formula, symmetry, system, functional, remark, calculated band gap [eV], measured
Cu2ZnSnSeTe3, "Ama2, orthorhombic", -, DFT-HSE06, doubtful, 0.37, -
W2Pt4Ni3, "C2/m, monoclinic", +2.4% strain applied along the [100] axis, optB86b-vdW, -, 0.00, -
LaSc3As4Te4, "Pm, monoclinic", -, DFT-HSE06, -, 0.35, -
AuAsO4, "C2/c, monoclinic", -, DFT-HSE06, -, 3.72, -
Cr3W6Mo2, "C2/m, monoclinic", -, HSEsol, -, 0.00, -
HfWCSi, "R3m, rhombohedral", -, SOGGA11, -, 0.00, -
AlSb, "Cm, monoclinic", -, DFT-HSE06, -, 0.00, AlSb (F-43m): band gap = 1.62 eV (300 K)
Co6AlGa, P4/mmm, -, rMS-RPBEl, -, 0.00, -
Mg3Hg3Se4Te2, "P3m1, trigonal", -, DFT-HSE06, -, 0.37, -
NbPt2, "Fd-3m, cubic", -, DFT (LDA), -, 0.00, -
ScZnIn2, P4/mmm, -, optPBE-vdW, -, 0.00, -
NbVO5, "P4/nmm, tetragonal", +1% strain applied along the [001] axis, DFT-HSE06, -, 3.06, -
Hf5NbCo4, "P4/mmm, tetragonal", -, DFT-HSE06, -, 0.00, -
gahnite (ZnAl2O4), -, "biaxial ε_∥ = +2.4%, (111) plane", evGW0@PBEsol, -, 6.32, -
ordered In0.25Ga0.75P, "P3m1, trigonal", -, PBEsol+D3(BJ), -, 0.91, -
VW2Si6, "Immm, orthorhombic", +1.6% strain applied along the [100] axis, vdW-DF, -, 0.00, -
KNaLiCu3P2, "R3m, rhombohedral", -, DFT-HSE06, -, 1.22, -
Ta4IrCu3, "Pmmm, orthorhombic", +2.25% strain applied along the [010] axis, HISS+SOC, -, 0.00, -
Cu2ZnGeSe4, Fmm2, -, sX-LDA, -, 0.88, Cu2ZnGeSe4 (phase not stated): band gap = 1.63 eV (direct)
Y4ScP5, "I4/m, tetragonal", -, OFR2, -, 0.00, -
AuSnSb, "F-43m, cubic", -, DFT-HSE06, -, 0.00, -
GaB4Sb3P2, "R3m, rhombohedral", -, DFT-HSE06, -, 0.00, -
Ti7Ni6, "R-3m, rhombohedral", "biaxial ε_∥ = -0.75%, (0001) plane", DFT-HSE06, -, 0.00, -
GaSb2Se, "R3m, rhombohedral", +1.8% shear deformation between [0001] and [11-20], HSE06+D3(BJ), -, 0.00, -
UNCl, "P4/nmm, tetragonal", +3% strain applied along the [001] axis, v2-sregTM, doubtful, 0.00, -
CsHI2, I4/mcm, -0.5% uniaxial strain along [100], r2SCAN+SOC, -, 3.88, -
La3YLu2O9, "P3m1, trigonal", +1% strain applied along the [0001] axis, MS-PBEl, -, 4.06, -
CrTa4NbC6, P2/m, -, DFT-HSE06, -, 0.00, -
NbMoAs4, P2/m, +2.25% shear strain between [010] and [001], HSE12s, -, 0.00, -
CuCoSnS4, "Imma, orthorhombic", -, HSE12s, -, 1.42, -
Sc5PSe4, I4/m, at 2 GPa, DFT-HSE06, -, 0.00, -
ErLuNi2Ga4, Amm2, -, DFT-r2SCAN, -, 0.00, -